{"compound": "SnPSe3", "space_group": "P21/c", "method": "HSEsol", "calculated lowest direct bandgap [eV]": 2.063, "experiment": "band gap = 1.73 eV (single crystal)"}